{"formula": "a-Ta2O5 (4.7 OH nm⁻²) bearing Ru(chd)(CO)2* from Ru(chd)(CO)3 → Ru(chd)(CO)2* + CO", "case": "reaction Ru(chd)(CO)2* + H2 → Ru(chd)(CO)2(H2) (which leaves the surface), 1.27 nm² periodic slab, gas held at 10 Pa", "xc": "transition-state theory on optB88-vdW//r2SCAN+rVV10", "remark": "not checked against measurements; one patch of a glass that a learned potential made; the precursor's own reaction is doubtful; the saddle may be that of another motion; the slab has a lower form", "log10 of the net rate per site in s⁻¹, ignoring competing reactions (150 °C)": -3.1, "log10 of the net rate per site in s⁻¹, ignoring competing reactions (250 °C)": -1.0, "log10 of the net rate per site in s⁻¹, ignoring competing reactions (350 °C)": 0.2, "log10 of the net rate per site in s⁻¹, ignoring competing reactions (450 °C)": 1.0}
{"formula": "bare Ru(0001) slab", "case": "reaction imidazole → C3H3N2* + H* (by C-H scission), 1.01 nm² periodic slab, gas held at 10 Pa", "xc": "transition-state theory on r2SCAN+rVV10", "remark": "this method missed its lab check on sticking probabilities; a lower path may exist; assumes that the H is carried off", "log10 of the net rate per site in s⁻¹, ignoring competing reactions (150 °C)": 4.5, "log10 of the net rate per site in s⁻¹, ignoring competing reactions (250 °C)": 4.4, "log10 of the net rate per site in s⁻¹, ignoring competing reactions (350 °C)": 4.4, "log10 of the net rate per site in s⁻¹, ignoring competing reactions (450 °C)": 4.4}
{"formula": "hydroxylated monoclinic HfO2(-111), with 2.3 terminal OH and 2.3 bridging OH per nm²", "case": "reaction O-H* + HfCp(NMe2)3 → O-Hf(NMe2)3* + CpH (HfCp(NMe2)3 = (cyclopentadienyl)tris(dimethylamido)hafnium), 1.31 nm² cell, gas at 10 Pa", "xc": "transition-state theory on ωB97M-V//r2SCAN+rVV10", "remark": "r2SCAN+rVV10 missed its lab check on sticking probabilities; a lower path may exist; with estimated vibrations", "log10 of the net rate per site in s⁻¹, ignoring competing reactions (150 °C)": 2.3, "log10 of the net rate per site in s⁻¹, ignoring competing reactions (250 °C)": 1.2, "log10 of the net rate per site in s⁻¹, ignoring competing reactions (350 °C)": 0.3, "log10 of the net rate per site in s⁻¹, ignoring competing reactions (450 °C)": -0.3}
{"formula": "bare W(110)", "case": "reaction [C2H5S]* + Hf(NMe2)4 → NMe2* + [C2H5S]Hf(NMe2)3 (Hf(NMe2)4 = tetrakis(dimethylamido)hafnium) at a full inhibitor layer of diethyl disulfide (bound by Et2S2 → 2 C2H5S*; 2.7 per nm²), less one molecule per cell,, 1.48 nm² cell, gas at 10 Pa", "xc": "transition-state theory on r2SCAN+rVV10", "remark": "not checked against measurements; an unconfirmed saddle; with estimated vibrations", "log10 of the net rate per site in s⁻¹, ignoring competing reactions (150 °C)": -9.6, "log10 of the net rate per site in s⁻¹, ignoring competing reactions (250 °C)": -7.2, "log10 of the net rate per site in s⁻¹, ignoring competing reactions (350 °C)": -5.6}
{"formula": "a-Al2O3 (7.2 OH/nm²)", "case": "reaction O-H* + MoCl5 → O-MoCl4* + HCl at a full inhibitor layer of trimethoxy(phenyl)silane (bound by SiPh(OMe)3 + H* → SiC8H11O2* + CH4O; 1.8 per nm²), 1.11 nm² periodic slab, gas held at 10 Pa", "xc": "transition-state theory on r2SCAN+rVV10", "remark": "not checked against measurements; one patch of a glass that a learned potential made; the slab has a lower form; with estimated vibrations", "log10 of the net rate per site in s⁻¹, ignoring competing reactions (250 °C)": -3.1, "log10 of the net rate per site in s⁻¹, ignoring competing reactions (400 °C)": -2.7, "log10 of the net rate per site in s⁻¹, ignoring competing reactions (550 °C)": -2.4}
{"formula": "amorphous SiO2 with 4.1 OH per nm²", "case": "reaction O-H* + AlH3(NMe3) → O-AlH2(NMe3)* + H2 (AlH3(NMe3) = trihydrido(trimethylamine)aluminium) at a full inhibitor layer of (dimethylamino)trimethylsilane (bound by SiMe3(NMe2) + H* → SiC3H9* + C2H7N; 2.8 per nm²), 1.45 nm² cell, gas at 10 Pa", "xc": "transition-state theory on HSE06-D3(BJ)//r2SCAN+rVV10", "remark": "not checked against measurements; one patch of a glass that a learned potential made; the slab has a lower form; with estimated vibrations", "log10 of the net rate per site in s⁻¹, ignoring competing reactions (150 °C)": -10.4, "log10 of the net rate per site in s⁻¹, ignoring competing reactions (250 °C)": -8.6, "log10 of the net rate per site in s⁻¹, ignoring competing reactions (350 °C)": -7.3}
{"formula": "bare tetragonal W2N(001), of the β-Mo2N type", "case": "reaction MoO2Cl2 → MoO2Cl* + Cl* at a full inhibitor layer of (dimethylamino)trimethylsilane (bound by SiMe3(NMe2) → SiC5H14N* + ½ H2; 2.0 per nm²), less one molecule per cell,, 1.46 nm² cell, gas at 10 Pa", "xc": "transition-state theory on r2SCAN+rVV10", "remark": "not checked against measurements; its electronic state is in doubt; the product can fall back, so it assumes a further step that takes 1 s; the slab has a lower form; with estimated vibrations", "log10 of the net rate per site in s⁻¹, ignoring competing reactions (250 °C)": 1.7, "log10 of the net rate per site in s⁻¹, ignoring competing reactions (400 °C)": 1.5, "log10 of the net rate per site in s⁻¹, ignoring competing reactions (550 °C)": 1.4}
{"formula": "clean TiC (100) facet", "case": "reaction RuO4 → RuO3* + O*, 1.21 nm² periodic slab, gas held at 10 Pa", "xc": "transition-state theory on rev-vdW-DF2//r2SCAN+rVV10", "remark": "this method missed its lab check on sticking probabilities; a structure isn't fully relaxed; its electronic state is in doubt; with estimated vibrations", "log10 of the net rate per site in s⁻¹, ignoring competing reactions (150 °C)": 0.7, "log10 of the net rate per site in s⁻¹, ignoring competing reactions (250 °C)": 3.1, "log10 of the net rate per site in s⁻¹, ignoring competing reactions (350 °C)": 4.1, "log10 of the net rate per site in s⁻¹, ignoring competing reactions (450 °C)": 4.2}
{"formula": "clean TiN (100) facet", "case": "reaction [C5H7O2]* + Mo(cht)(CO)3 → [C5H7O2]Mo(cht)(CO)2* + CO (Mo(cht)(CO)3 = tricarbonyl(cycloheptatriene)molybdenum) at a full inhibitor layer of acetylacetone (enol) (bound by Hacac → C5H7O2* + ½ H2; 3.4 per nm²), 1.78 nm² periodic slab, gas held at 10 Pa", "xc": "transition-state theory on optB88-vdW//r2SCAN+rVV10", "remark": "not checked against measurements; from a constrained structure, not a true saddle; its electronic state is in doubt; the final products' energy is unknown; with estimated vibrations", "log10 of the net rate per site in s⁻¹, ignoring competing reactions (150 °C)": -58.0, "log10 of the net rate per site in s⁻¹, ignoring competing reactions (250 °C)": -47.5, "log10 of the net rate per site in s⁻¹, ignoring competing reactions (350 °C)": -40.4}
{"formula": "bare NiSi(010), in the setting Pnma, whose b is the shortest axis", "case": "reaction [C4H9S]* + MoO2Cl2 → Cl* + [C4H9S]MoO2Cl at a full inhibitor layer of butanethiol (bound by BuSH → C4H9S* + H*; 4.4 per nm²), less one molecule per cell,, 1.13 nm² cell, gas at 10 Pa", "xc": "transition-state theory on optB88-vdW//r2SCAN+rVV10", "remark": "not checked against measurements; other bonds change too; the reference layer relaxed to a lower form; the slab has a lower form; with estimated vibrations", "log10 of the net rate per site in s⁻¹, ignoring competing reactions (250 °C)": 2.1, "log10 of the net rate per site in s⁻¹, ignoring competing reactions (400 °C)": 2.4, "log10 of the net rate per site in s⁻¹, ignoring competing reactions (550 °C)": 2.0}
{"formula": "bare Cu(100) slab", "case": "reaction Ru(tmm)(CO)3 → Ru(tmm)(CO)2* + CO* (Ru(tmm)(CO)3 = tricarbonyl(trimethylenemethane)ruthenium), 1.01 nm² periodic slab, gas held at 10 Pa", "xc": "transition-state theory on rev-vdW-DF2//r2SCAN+rVV10", "remark": "this method missed its lab check on sticking probabilities; a higher saddle may lie on the way; the adsorbed molecule has a nearly broken bond; the product can fall back, so it assumes a further step that takes 1 s", "log10 of the net rate per site in s⁻¹, ignoring competing reactions (150 °C)": 1.6, "log10 of the net rate per site in s⁻¹, ignoring competing reactions (250 °C)": 1.0, "log10 of the net rate per site in s⁻¹, ignoring competing reactions (350 °C)": -1.1, "log10 of the net rate per site in s⁻¹, ignoring competing reactions (450 °C)": -2.7}
{"formula": "native cobalt oxide, modelled as wurtzite CoO(0001) with 5.7 bridging OH/nm²", "case": "reaction HfCl4 → HfCl3* + Cl* at a full inhibitor layer of butylphosphonic acid (bound by BuPO3H2 → PC4H10O3* + H*; 2.8 per nm²), less one molecule per cell,, 1.40 nm² periodic slab, gas held at 10 Pa", "xc": "transition-state theory on HSE06-D3(BJ)//r2SCAN+rVV10", "remark": "not checked against measurements; from a constrained structure, not a true saddle; in the adsorbed product the ligand only bridges to the surface; no saddle was found; the product can fall back, so it assumes a further step that takes 1 s; with estimated vibrations", "log10 of the net rate per site in s⁻¹, ignoring competing reactions (150 °C)": -3.5, "log10 of the net rate per site in s⁻¹, ignoring competing reactions (250 °C)": -2.6, "log10 of the net rate per site in s⁻¹, ignoring competing reactions (350 °C)": -2.0}
{"formula": "OH-terminated hexagonal La2O3(0001) at a coverage of 10.0 OH nm⁻²", "case": "reaction Ru(dmbd)(CO)3 → Ru(dmbd)(CO)2* + CO (Ru(dmbd)(CO)3 = tricarbonyl(2,3-dimethylbutadiene)ruthenium), 1.20 nm² periodic slab, gas held at 10 Pa", "xc": "transition-state theory on rev-vdW-DF2//r2SCAN+rVV10", "remark": "this method missed its lab check on sticking probabilities; a lower path may exist; the slab has a lower form; the surface has many forms, and lower ones may exist", "log10 of the net rate per site in s⁻¹, ignoring competing reactions (150 °C)": -11.3, "log10 of the net rate per site in s⁻¹, ignoring competing reactions (250 °C)": -9.4, "log10 of the net rate per site in s⁻¹, ignoring competing reactions (350 °C)": -8.2, "log10 of the net rate per site in s⁻¹, ignoring competing reactions (450 °C)": -7.2}
{"formula": "amorphous MoO3 with an OH density of 4.1 nm⁻², as a model of native Mo oxide", "case": "reaction O-H* + Ru(EtCp)2 → O-Ru(EtCp)* + EtCpH (Ru(EtCp)2 = bis(ethylcyclopentadienyl)ruthenium) at a full inhibitor layer of aniline (bound by aniline + OH* → C6H6N* + H2O; 2.7 per nm²), less one molecule per cell,, 1.46 nm² periodic slab, gas held at 10 Pa", "xc": "transition-state theory on rev-vdW-DF2//r2SCAN+rVV10", "remark": "not checked against measurements; an unconfirmed saddle; one patch of a glass that a learned potential made; with estimated vibrations", "log10 of the net rate per site in s⁻¹, ignoring competing reactions (150 °C)": -10.0, "log10 of the net rate per site in s⁻¹, ignoring competing reactions (250 °C)": -7.2, "log10 of the net rate per site in s⁻¹, ignoring competing reactions (350 °C)": -5.3}
{"formula": "Mo(110)-(2×1)-O (0.5 ML, threefold hollow sites)", "case": "reaction MoO2Cl2 → MoOCl2* + O* at a full inhibitor layer of butanethiol (bound by BuSH → C4H9S* + ½ H2; 5.0 per nm²), less one molecule per cell,, 1.82 nm² periodic slab, gas held at 10 Pa", "xc": "transition-state theory on rev-vdW-DF2//r2SCAN+rVV10", "remark": "not checked against measurements; from a constrained structure, not a true saddle; the inhibitors move aside, over an unknown barrier; the product can fall back, so it assumes a further step that takes 1 s; the reference layer relaxed to a lower form; the top may be a constrained point on the way into the layer; with estimated vibrations", "log10 of the net rate per site in s⁻¹, ignoring competing reactions (250 °C)": -3.7, "log10 of the net rate per site in s⁻¹, ignoring competing reactions (400 °C)": -5.4, "log10 of the net rate per site in s⁻¹, ignoring competing reactions (550 °C)": -6.9}
{"formula": "Si(100)-2×1 fully covered by H–Si–Si–OH dimers with the same orientation along the row", "case": "reaction Ru(tmm)(CO)3 → Ru(tmm)(CO)2* + CO (Ru(tmm)(CO)3 = tricarbonyl(trimethylenemethane)ruthenium) at a full inhibitor layer of (dimethylamino)trimethylsilane (bound by SiMe3(NMe2) + H* → SiC3H9* + C2H7N; 3.4 per nm²), 1.18 nm² periodic slab, gas held at 10 Pa", "xc": "transition-state theory on HSE06-D3(BJ)//r2SCAN+rVV10", "remark": "not checked against measurements; a surface atom is drawn up, over an unknown barrier; from a constrained structure, not a true saddle; its electronic state is in doubt; other bonds change too; the final products' energy is unknown; with estimated vibrations", "log10 of the net rate per site in s⁻¹, ignoring competing reactions (150 °C)": -68.6, "log10 of the net rate per site in s⁻¹, ignoring competing reactions (250 °C)": -55.6, "log10 of the net rate per site in s⁻¹, ignoring competing reactions (350 °C)": -46.7}
{"formula": "amorphous Si3N4 with 4.3 NH2 and 4.3 NH per nm²", "case": "reaction N-H* + HfCl4 → N-HfCl3* + HCl at a full inhibitor layer of pinacolborane (bound by HBpin + H* → BC6H12O2* + H2; 1.7 per nm²), less one molecule per cell,, 1.16 nm² cell, gas at 10 Pa", "xc": "transition-state theory on ωB97M-V//r2SCAN+rVV10", "remark": "not checked against measurements; its edge-sharing tetrahedra may be unusually reactive; one patch of a glass that a learned potential made; the slab has a lower form; with estimated vibrations", "log10 of the net rate per site in s⁻¹, ignoring competing reactions (150 °C)": 2.1, "log10 of the net rate per site in s⁻¹, ignoring competing reactions (250 °C)": 3.9, "log10 of the net rate per site in s⁻¹, ignoring competing reactions (350 °C)": 4.1}
{"formula": "amorphous-like RuO2 layer on Ru(0001) with 3.8 surface OH per nm² (modelling Ru's native oxide)", "case": "reaction O-H* + Ru(EtCp)2 → O-Ru(EtCp)* + EtCpH (Ru(EtCp)2 = bis(ethylcyclopentadienyl)ruthenium) at a full inhibitor layer of acetylacetone (enol) (bound by Hacac + OH* → C5H7O2* + H2O; 2.5 per nm²), 1.57 nm² periodic slab, gas held at 10 Pa", "xc": "transition-state theory on r2SCAN+rVV10", "remark": "not checked against measurements; one patch of a glass that a learned potential made; with estimated vibrations", "log10 of the net rate per site in s⁻¹, ignoring competing reactions (150 °C)": -30.7, "log10 of the net rate per site in s⁻¹, ignoring competing reactions (250 °C)": -24.5, "log10 of the net rate per site in s⁻¹, ignoring competing reactions (350 °C)": -20.8}
{"formula": "bare Co(0001) slab", "case": "reaction Ru(tmm)(CO)3 → C7H5O3Ru* + H* (by C-H scission; Ru(tmm)(CO)3 = tricarbonyl(trimethylenemethane)ruthenium) at a full inhibitor layer of trimethoxy(propyl)silane (bound by Si(nPr)(OMe)3 → SiC6H15O3* + ½ H2; 1.4 per nm²), 1.47 nm² periodic slab, gas held at 10 Pa", "xc": "transition-state theory on optB88-vdW//r2SCAN+rVV10", "remark": "not checked against measurements; from a constrained structure, not a true saddle; the inhibitors move aside, over an unknown barrier; the rate leaves out the wait in a deeper state, so may be far too fast; the top may be a constrained point on the way into the layer; with estimated vibrations", "log10 of the net rate per site in s⁻¹, ignoring competing reactions (150 °C)": -0.3, "log10 of the net rate per site in s⁻¹, ignoring competing reactions (250 °C)": -0.4, "log10 of the net rate per site in s⁻¹, ignoring competing reactions (350 °C)": -0.4}
{"formula": "OH/H-terminated Si0.5Ge0.5(100) (Si-OH and Ge-H on every dimer, alternating from side to side along the row)", "case": "reaction Ge-H* + Ru(tmm)(CO)3 → Ge-Ru(CO)3(tmm·H)* (Ru(tmm)(CO)3 = tricarbonyl(trimethylenemethane)ruthenium) at a full inhibitor layer of (dimethylamino)trimethylsilane (bound by SiMe3(NMe2) + H* → SiC3H9* + C2H7N; 3.3 per nm²), less one molecule per cell,, 1.22 nm² periodic slab, gas held at 10 Pa", "xc": "transition-state theory on HSE06-D3(BJ)//r2SCAN+rVV10", "remark": "not checked against measurements; from a constrained structure, not a true saddle; one random arrangement of the alloy; the product can fall back, so it assumes a further step that takes 1 s; with estimated vibrations", "log10 of the net rate per site in s⁻¹, ignoring competing reactions (150 °C)": -24.1, "log10 of the net rate per site in s⁻¹, ignoring competing reactions (250 °C)": -22.2, "log10 of the net rate per site in s⁻¹, ignoring competing reactions (350 °C)": -21.0}
{"formula": "bare Rh(111) slab", "case": "reaction [C4H9S]* + MoCl5 → Cl* + [C4H9S]MoCl4 at a full inhibitor layer of butanethiol (bound by BuSH → C4H9S* + ½ H2; 7.0 per nm²), 0.99 nm² periodic slab, gas held at 10 Pa", "xc": "transition-state theory on optB88-vdW//r2SCAN+rVV10", "remark": "not checked against measurements; a surface atom is drawn up, over an unknown barrier; an inhibitor lifts off the surface, over an unknown barrier; from a constrained structure, not a true saddle; its electronic state is in doubt; r2SCAN+rVV10's magnetism here may be an artefact; the adsorbed precursor is ionized, so this holds only at about one per cell; the final products' energy is unknown; with estimated vibrations", "log10 of the net rate per site in s⁻¹, ignoring competing reactions (250 °C)": -27.2, "log10 of the net rate per site in s⁻¹, ignoring competing reactions (400 °C)": -21.5, "log10 of the net rate per site in s⁻¹, ignoring competing reactions (550 °C)": -17.8}
{"formula": "Ge(100)-(2×1) with H-Ge-Ge-H surface dimers (one H per dimer atom)", "case": "reaction Ge-H* + MoO2Cl2 → Ge-(MoO2Cl2·H)*, 1.28 nm² periodic slab, gas held at 10 Pa", "xc": "transition-state theory on HSE06-D3(BJ)//r2SCAN+rVV10", "remark": "r2SCAN+rVV10 missed its lab check on sticking probabilities; the product can fall back, so it assumes a further step that takes 1 s; with estimated vibrations", "log10 of the net rate per site in s⁻¹, ignoring competing reactions (150 °C)": -8.4, "log10 of the net rate per site in s⁻¹, ignoring competing reactions (250 °C)": -9.4, "log10 of the net rate per site in s⁻¹, ignoring competing reactions (350 °C)": -10.0, "log10 of the net rate per site in s⁻¹, ignoring competing reactions (450 °C)": -10.5}